Computed values

| compound | space group | system | theory | remark | result |
|---|---|---|---|---|---|
| C15 Cr₂Nb | #227 | Si_{Cr} center, 1 in 16 | OFR2 | - | density of states within about 0.4 eV of the Fermi level 0.960 states/eV per atom |
| orthorhombic Cu₂GeSe₃ | #44 | Li_{Ge} center, 1 in 5 | DFT (r2SCAN) | - | density of states within about 0.4 eV of the Fermi level 0.371 states/eV per atom |
| tetragonal intermetallic Hf₄CuGa | #124 | neutral V_{Hf} center, 24-atom cell | hybrid DFT (HSE06) | - | density of states within about 0.4 eV of the Fermi level 0.711 states/eV per atom |
| MgYSc2Zn4 | R-3m | - | DFT (r2SCAN) | - | density of states within about 0.4 eV of the Fermi level 0.598 states/eV per atom |
| TiW2Mo4Al | R-3m | neutral W-on-Ti antisite, 32-atom cell | r2SCAN+rVV10+SOC | - | density of states within about 0.4 eV of the Fermi level 0.712 states/eV per atom |
| monoclinic intermetallic Au₃Ag₂In₃ | #12 | Mg_{In} center (next to 4 Ag and 6 Au), 1 in 9 | WC | - | density of states within about 0.4 eV of the Fermi level 0.291 states/eV per atom |
| tetragonal intermetallic NiAu₃ | #139 | - | DFT (LDA) | - | density of states within about 0.4 eV of the Fermi level 0.771 states/eV per atom |
| trigonal molybdenum phosphide MoP | #156 | Sr_{Mo} center, 1 in 18 | HISS | - | density of states within about 0.4 eV of the Fermi level 0.295 states/eV per atom |
| tetragonal hafnium germanide Hf₃Ge₂ | #127 | Mg_{Hf} center (4-fold site), 1 in 18 | hybrid DFT (HSE06) | - | density of states within about 0.4 eV of the Fermi level 0.382 states/eV per atom |
| hexagonal intermetallic Hf₆CuGa₂ | #189 | Si_{Ga} center, 1 in 6 | MS1 | - | density of states within about 0.4 eV of the Fermi level 0.928 states/eV per atom |
| trigonal hafnium sulfide Hf₂S | #164 | Mo_{Hf} center, 1 in 18 | DFT-PBEsol | - | density of states within about 0.4 eV of the Fermi level 0.418 states/eV per atom |
| tetragonal intermetallic Ir₂InGa | #123 | Pb_{Ga} center, 1 in 8 | DFT (r2SCAN) | - | density of states within about 0.4 eV of the Fermi level 0.296 states/eV per atom |
| Zr4RuRh | P4/mmm | neutral Zr-on-Rh antisite, 24-atom cell | hybrid DFT (HSE06) | - | density of states within about 0.4 eV of the Fermi level 0.728 states/eV per atom |
| tetragonal copper oxide CuO | #131 | Au_{Cu} center, 1 in 16 | hybrid DFT (HSE06) | - | density of states within about 0.4 eV of the Fermi level 0.382 states/eV per atom |
| triclinic intermetallic LaFeAl₁₁ | #2 | neutral V_{Al} center (next to 8 Al and 1 Fe), 26-atom cell | HISS | - | density of states within about 0.4 eV of the Fermi level 0.337 states/eV per atom |
| tetragonal intermetallic La₂Au₃GaAl₄ | #115 | neutral V_{Al} center (site 3 of 3), 30-atom cell | hybrid DFT (HSE06) | - | density of states within about 0.4 eV of the Fermi level 0.420 states/eV per atom |
| tetragonal intermetallic Sc₄ZrCu | #123 | neutral Nᵢ center, 24-atom cell | hybrid DFT (HSE06) | - | density of states within about 0.4 eV of the Fermi level 0.766 states/eV per atom |
| orthorhombic Cr₂MnTeO₈ | #65 | neutral V_{Cr} center, 24-atom cell | r2SCAN+rVV10 | not the ground state | density of states within about 0.4 eV of the Fermi level 0.201 states/eV per atom; net spin moment of the cell 12 μB; largest spin moment on one atom 2.664 μB |
| triclinic Ni₅SbGe₂S₈ | #1 | close pair | DFT (r2SCAN) | - | density of states within about 0.4 eV of the Fermi level 0.638 states/eV per atom |
| hexagonal intermetallic ZrW₂ | #194 | - | DFT-PBEsol | - | density of states within about 0.4 eV of the Fermi level 0.595 states/eV per atom; shear modulus (Hill average) 84.90 GPa; Young's modulus (Hill average) 226.3 GPa; elastic constant C11 358.7 GPa; elastic constant C12 161.6 GPa; elastic constant C13 160.4 GPa |
| ScZr4N | P-1 | neutral H interstitial, 36-atom cell | DFT (r2SCAN) | - | density of states within about 0.4 eV of the Fermi level 0.846 states/eV per atom |
| Ti3Ni4 | R-3 | Hf substituting for Ni (14-fold site), 1 in 16 | hybrid DFT (HSE06) | - | density of states within about 0.4 eV of the Fermi level 0.590 states/eV per atom |
| rhombohedral Co₃TeO₆ | #146 | Al_{Co} center (site 3 of 3), 1 in 12 | DFT-PBEsol | not the ground state | density of states within about 0.4 eV of the Fermi level 0.780 states/eV per atom |
| trigonal niobium tungsten telluride NbWTe₄ | #164 | neutral V_{Nb} center, 48-atom cell | r2SCAN+SOC | doubtful: the cells may differ in a second way, such as a distortion that only some of them made, so their differences needn't come from the stated change | density of states within about 0.4 eV of the Fermi level 0.387 states/eV per atom |